DFT results

| formula | symmetry | system | method | remark | result |
|---|---|---|---|---|---|
| Fe | Im-3m | 1/2⟨111⟩ screw dislocation, Burgers vector 1/2⟨111⟩, line along ⟨111⟩, dipole array with cores 22 Å apart | RPBE | not checked against measurements | core energy for a core radius of one Burgers vector 0.219 eV/Å; total dislocation energy per unit length, core plus elastic 0.540 eV/Å; Kb²/4π 0.197 eV/Å; dislocation excess volume per unit length 3.0 Å³/Å |
| amorphous In-Zn oxide (In:Zn = 1:2) | - | O atom (bonded to 1 In and 2 Zn; to 2 In and 2 Zn without the defect; 2.53 Å from the defect) at interstitial H (charge -1; as H on metal; nearest metals Zn at 1.7 Å, Zn at 1.8 Å, In at 2.1 Å, Zn at 3.1 Å and Zn at 3.7 Å) | LAK on r2SCAN geometries | such values missed their lab check; a learned potential made the glass; usually not the lowest form at this charge | ¹⁷O QCC (C_Q) 3.89 MHz |
| clean copper (111) versus OH-terminated amorphous HfO2 (6.7 OH/nm²) | - | initial uptake of HfI4 with no inhibitor, gas-phase precursor at a pressure of 10 Pa | transition-state theory on optB88-vdW//r2SCAN+rVV10 (no better than guessing on published processes) | r2SCAN+rVV10 missed its lab check on sticking probabilities; first steps on ideal surfaces, not a film's selectivity; one patch of a glass that a learned potential made; this approach missed its lab check on selectivity; uptake on Cu(111) may be too high; uptake on HfO2 may be too high | log10 of the uptake rate ratio of Cu(111) to HfO2 at 150 °C 0.0; log10 of the uptake rate ratio of Cu(111) to HfO2 at 250 °C 0.0; log10 of the uptake rate ratio of Cu(111) to HfO2 at 350 °C -0.8 |
| adsorbed H2O on bare amorphous HfO2 | - | coverage 0.84 per nm², reacted: split into OH (on Hf) and H (on O), 1 O-H bond opened | HSE06-D3//r2SCAN+rVV10 | not checked against measurements; one small patch, and a learned potential made the glass; other products may be lower | adsorption energy with surface reaction, referenced to the gas-phase molecule (exothermic negative) -1.82 eV |
| adsorbate-free Rh (111) facet | - | N atom (in N2; bonded to N) of reacted N2O (split into N2 (on Rh) and O (on Rh)), surface coverage 1.01 nm⁻² | r2SCAN+rVV10 | other products may be lower | d(N–N) 1.11 angstrom; height z (z = 0 at the top heavy atom of the adsorbate-free surface) 3.2 angstrom |
| a-InGaZnO (In:Ga:Zn = 2:1:1) | - | In atom (neighbours O at 2.07, 2.09, 2.12, 2.15, 2.33 and 2.39 Å; nearest metal In at 3.33 Å; 2.85 Å from the defect) at interstitial H (charge +1; as a hydroxyl; nearest metals In at 2.6 Å, In at 2.8 Å, In at 2.8 Å, In at 3.0 Å and Ga at 3.1 Å) | LAK ΔSCF on r2SCAN geometries | not checked against measurements; a learned potential made the glass; without the cell's charged background, about 0.2 eV higher per unit of positive charge | core-electron binding energy shift ΔCEBE of In 3d from the In mean in the defect-free film -0.09 eV |
| a-SiO2 with an OH site density of 4.1 sites/nm² | - | tetrakis(dimethylamido)hafnium adsorbed on a full inhibitor layer of methanesulfonic acid (bound by MeSO3H + OH* → CH3SO3* + H2O; 3.4 per nm²), 10 Pa gas pressure, 1.45 nm² cell | transition-state theory on HSE06-D3(BJ)//r2SCAN+rVV10 | not checked against measurements; one patch of a glass that a learned potential made; the adsorbed precursor has a lower state, perhaps behind a barrier; the slab has a lower form; with estimated vibrations | log10(θ) at adsorption-desorption equilibrium for the intact molecule, 250 °C, reactions ignored -10.5 |
| aqueous conversion of [Cu(C3H2O4)2(H2O)]³⁻ (T-shaped, singlet, ligand bound by 2 carboxyl O) to [Cu(C3H2O4)2(H2O)2]³⁻ (tetrahedral, singlet, ligand bound by 2 carboxyl O) | - | balanced by liquid water; ligand, in any protonation state: malonate | ωB97M-V/SMD//B3LYP-D4 with 12 explicit outer waters and a learned potential's vibrations | not checked against measurements; unsure by about 10 kJ/mol | standard Gibbs free energy change at 25 °C 30.0 kJ/mol |
| sinoite (disilicon dinitride oxide) | - | Al-H pair (Al(Si)–H(i)), charge -1, spin 1/2, about C1 symmetry, nucleus: Al with 1 O at 1.71 Å and 3 N at 1.83 to 1.84 Å, part of the defect, 3.29 Å from the atom with the most spin | PBEsol on HSE06 geometries | this charge is never the stable one | ²⁷Al C_Q 2.58 MHz; ∫(ρ↑ − ρ↓) dV over the atom's Voronoi cell 0.000 electrons |
| substitutional Al at the Si site 5.1 Å below the Si/Ti-terminated Ti5Si3(0001) surface | - | - | r2SCAN+rVV10 on rescaled rev-vdW-DF2 geometries | the same calculation in rev-vdW-DF2 missed its lab check on pure metals; the slab may have a lower magnetic state | formation energy of substitutional Al on the Si site (referenced to the elemental solids) 1.36 eV |
| D022 Ni3Ta | - | r2SCAN-optimized geometry | r2SCAN + spin-orbit coupling | - | ρ₀λ product along a (constant mean free path approximation) 12.7 ×10⁻¹⁶ Ω m²; product of bulk resistivity and electron mean free path for current along c, with constant mean free path 15.1 ×10⁻¹⁶ Ω m²; ρλ product (constant mean free path, from the direction-averaged conductivity) 13.4 ×10⁻¹⁶ Ω m² |
| the aqueous half-reaction [Cu(CHO2)(H2O)5]⁺ + e⁻ ⇌ [Cu(CHO2)(H2O)3] + 2 H2O | - | ligand, in any protonation state: formate | ωB97M-V/SMD//B3LYP-D4 with 12 explicit outer waters | the method's mean absolute error on like measurements is 0.19 V | standard potential E° vs. SHE 0.17 V |
| gaseous AsOF3⁺ | - | doublet, cation of: trifluorooxoarsenic | ωB97X-D3(BJ) | - | ZPVE 0.285 eV; min. harmonic vib. freq. 89 1/cm; highest harmonic frequency 901 1/cm |
| PF3 adsorbate on the Co/Si-terminated CoSi2(110) facet | - | - | detailed balance with unit sticking on r2SCAN+rVV10//rev-vdW-DF2 | the same calculation in rev-vdW-DF2 missed its lab check on binding energies | log10(k_des/s⁻¹) at 200 °C -1.5; log10(k_des/s⁻¹) at 300 °C 1.6; log10(k_des/s⁻¹) at 400 °C 3.8 |
| orthorhombic germanium selenide | - | Cl atom occupying a Se lattice site, μ_i = μ_i(pure element) for every species | rev-vdW-DF2 with HSE06 band edges | not checked against measurements | defect formation enthalpy with the Fermi energy at midgap -0.34 eV; energetically most favorable charge state, Fermi level halfway between VBM and CBM 1 e |
| Y,Nb-codoped polar orthorhombic HfO2 (Pca2₁) with 3.12% Y and 3.12% Nb on the cation sites | - | fully relaxed, single Hf30YNbO64 SQS | r2SCAN+rVV10 | - | CN_eff(Y) 6.8; average bond length l_av of Y 2.255 angstrom; CN_eff(Hf) 6.8; average bond length l_av of Hf 2.131 angstrom; CN_eff(Nb) 6.5; average bond length l_av of Nb 2.045 angstrom |